{"formula": "cation-ordered rock-salt NbLi₃O₄", "case": "missing lithium atom (V_Li)", "xc": "r²SCAN with HSE06 band edges", "emission width at 300 K (electron capture at charge 0) [eV]": 0.81}
{"formula": "Ba2InRuO6", "sg": "Fm-3m", "case": "(100) surface, ending in O over 2 Ba, from the bulk band edges", "xc": "r²SCAN", "ionization energy [eV]": 3.31}
{"formula": "FeAl3", "sg": "P42/mnm", "case": "Ge on Al's site, site 8j at 0.34 0.34 0.26, in the growth that favours it most", "xc": "r²SCAN with HSE06 band edges", "remark": "further charges may be stable", "formation energy with Fermi level at valence band top (charge +1) [eV]": -0.21, "formation energy with Fermi level at valence band top (charge 0) [eV]": 0.44}
{"formula": "cubic ordered Mg₀.₇₅Zn₀.₂₅Se", "sg": "#215", "case": "iron incorporated on the magnesium sublattice (Fe_Mg)", "xc": "HSE", "transition level above valence band (+1/0) [eV]": 0.77, "transition level below conduction band (+1/0) [eV]": 2.48}
{"formula": "orthorhombic In₄Ag₄Sr₃(100) surface", "sg": "#71", "case": "In4Ag4Sr3 termination above In4Ag4Sr3", "xc": "r²SCAN", "work function [eV]": 3.50}
{"formula": "triclinic PdAs₂F₁₂(012̄) surface", "sg": "#2", "case": "2 F termination above 4 F, from the bulk band edges", "xc": "r²SCAN+rVV10", "ionization energy [eV]": 9.95}
{"formula": "Y2CBr2", "sg": "R-3m", "xc": "r²SCAN+rVV10", "exfoliation energy [meV/Å²]": 15.0, "exfoliation energy [meV/atom]": 37, "layer ionisation energy [eV]": 5.88, "layer electron affinity [eV]": 4.70}
{"formula": "monoclinic Al₂Cu₂Te₃Se(110) surface", "sg": "#5", "case": "Cu termination above Te, from the bulk band edges", "xc": "r²SCAN+rVV10", "electron affinity [eV]": 3.53}
{"formula": "cubic Y₃LaO₆(110) surface", "sg": "#206", "case": "O termination above YO, O and 2 La, from the bulk band edges", "xc": "HSE", "ionization energy [eV]": 5.23}
{"formula": "cubic ordered Ga₀.₇₅Al₀.₂₅N", "sg": "#215", "case": "missing aluminum atom (V_Al)", "xc": "r²SCAN with HSE06 band edges", "transition level above valence band (-2/-3) [eV]": 2.94, "transition level below conduction band (-2/-3) [eV]": 0.69}
{"formula": "cubic Zn₂Ge₃O₈(110) surface", "sg": "#212", "case": "half a plane of Ge₂O₄ termination above 2 O", "xc": "r²SCAN", "outer atoms move out from slab middle (Ge) [Å]": -0.18}
{"formula": "rhombohedral Ba₄Te₃", "sg": "#166", "xc": "r²SCAN+rVV10", "nearest neighbours (Ba–Te) [Å]": 3.46}
{"formula": "tetragonal Ni₂CaAs₂(101) surface", "sg": "#139", "case": "half a plane of Ca termination above Ni", "xc": "r²SCAN", "tensile surface stress averaged over directions [N/m]": 0.7}
{"formula": "Au", "sg": "Fm-3m", "case": "Zn migration by the vacancy mechanism, fcc, on Au's site, paired with a vacancy of Au", "xc": "r²SCAN", "migration barrier (in all three dimensions) [eV]": 0.38, "top of the highest hop in which the guest moves [eV]": 0.23, "activation energy of diffusion [eV]": 0.79, "vacancy formation energy [eV]": 0.46, "solute-vacancy binding energy (positive if they attract) [eV]": 0.05, "experiment": "Au (phase not stated): activation energy of diffusion 158.1 kJ/mol, or 1.639 eV (for Zn, 969 to 1287 K)"}
{"formula": "MgAl2SiN4", "sg": "I-42m", "case": "Mg vacancy", "xc": "r²SCAN with HSE06 band edges", "remark": "further charges may be stable", "transition level above valence band (-1/-2) [eV]": 2.54, "transition level below conduction band (-1/-2) [eV]": 1.94}
{"formula": "monoclinic Ta₃YN₆", "sg": "#11", "case": "missing yttrium atom (V_Y), chemical potentials set by the host's decomposition products", "xc": "r²SCAN with HSE06 band edges", "remark": "further charges may be stable", "formation energy with Fermi level in mid gap [eV]": 2.88}
{"formula": "antifluorite PtK₂Cl₆", "case": "hydrogen interstitial defect (Hᵢ)", "xc": "r²SCAN+rVV10 with HSE06 band edges", "unpaired electrons (charge +1)": 0.00, "unpaired electrons (charge 0)": 1, "unpaired electrons (charge -1)": 0.00}
{"formula": "Mg₀.₇₅Zn₀.₂₅TiO₃", "sg": "#148", "case": "random solid solution", "xc": "r²SCAN", "volume [Å³/atom]": 10.2}
{"formula": "monoclinic ordered GeSe₀.₅S₀.₅", "sg": "#11", "case": "hydrogen interstitial defect (Hᵢ), Δμ at the growth limit of lowest defect ΔHf", "xc": "r²SCAN+rVV10 with HSE06 band edges", "formation energy with Fermi level at valence band top (charge +1) [eV]": 0.90, "formation energy with Fermi level at valence band top (charge 0) [eV]": 2.12, "formation energy with Fermi level at valence band top (charge -1) [eV]": 2.38}
{"formula": "tetragonal SnSr₄Se₅(110) surface", "sg": "#79", "case": "SnSe termination above SrSe and, on the other side, SrSe termination above SrSe, SrSe and SrSe", "xc": "r²SCAN+rVV10", "mean surface energy [J/m²]": 0.61, "filled surface states above valence top [eV]": 0.21, "mean tensile surface stress averaged over directions [N/m]": 0.3}
{"formula": "monoclinic BeLiN", "sg": "#14", "case": "aluminum incorporated on the beryllium sublattice (Al_Be)", "xc": "HSE", "transition level above valence band (+1/0) [eV]": 2.91, "transition level below conduction band (+1/0) [eV]": 0.99, "transition level above valence band (0/-1) [eV]": 3.26, "transition level below conduction band (0/-1) [eV]": 0.63}
{"formula": "Hg0.743Zn0.257Te", "sg": "F-43m", "case": "random alloy", "xc": "r²SCAN+rVV10", "mean nearest neighbour distances (Hg–Te) [Å]": 2.82, "mean nearest neighbour distances (Zn–Te) [Å]": 2.65}
{"formula": "LiCuO", "sg": "I4/mmm", "case": "Zn on Cu's site", "xc": "r²SCAN with HSE06 band edges", "unpaired electrons (charge +1)": 0.00, "unpaired electrons (charge 0)": 1, "unpaired electrons (charge -1)": 0.00}
{"formula": "monoclinic K₄Mo₂O₆S₂·3H₂O(101̄) surface", "sg": "#15", "case": "half a plane of O termination above half a plane of H, half a plane of O, O, H, half a plane of H, MoO, H, half a plane of O and K, from the bulk band edges", "xc": "HSE", "ionization energy [eV]": 7.92}
{"formula": "monoclinic HfO2", "sg": "P21/c", "case": "La on Hf's site next to La on Hf's site", "xc": "r²SCAN", "remark": "the host may rearrange around La_Hf–La_Hf(0)", "transition level above valence band (0/-2) [eV]": 0.43}
{"formula": "triclinic PaCsCl₁₄", "sg": "#1", "xc": "r²SCAN+rVV10", "energy above hull [meV/atom]": 89, "cohesive energy [eV/atom]": 2.80, "density [g/cm³]": 2.99, "formation energy with spin-orbit coupling [eV/atom]": -1.180}
{"formula": "tetragonal Bi₂EuO₄I(102) surface", "sg": "#123", "case": "O termination above O and EuBi₂I", "xc": "r²SCAN", "filled surface states above valence top [eV]": 0.56, "tensile surface stress averaged over directions [N/m]": 0.6}
{"formula": "SrCaSi", "sg": "Pnma", "case": "Ca and Sr on each other's sites, charge: 0", "xc": "r²SCAN", "energy to exchange two nearby atoms [eV]": 0.39}
{"formula": "Ga₅Y₃O₁₂ garnet(110) surface", "case": "half a plane of Ga termination above O, from the bulk band edges", "xc": "HSE", "ionization energy [eV]": 7.95}
{"formula": "orthorhombic AlZn₂O₂N", "sg": "#36", "case": "silicon incorporated on the aluminum sublattice (Si_Al), chemical potentials set by the host's decomposition products", "xc": "r²SCAN with HSE06 band edges", "formation energy with Fermi level at valence band top (charge +1) [eV]": -2.10, "formation energy with Fermi level at valence band top (charge 0) [eV]": 1.16}
{"formula": "BaCu2GeS4", "sg": "P3121", "case": "Ge on Cu's site", "xc": "HSE", "transition level above valence band (+1/0) [eV]": 1.53, "transition level below conduction band (+1/0) [eV]": 0.86, "transition level above valence band (0/-1) [eV]": 2.23, "transition level below conduction band (0/-1) [eV]": 0.16}
{"formula": "orthorhombic Ba₂As₂S₅(210) surface", "sg": "#29", "case": "half a plane of As₂S₁₀ termination above AsS, from the bulk band edges", "xc": "r²SCAN+rVV10", "ionization energy [eV]": 5.15}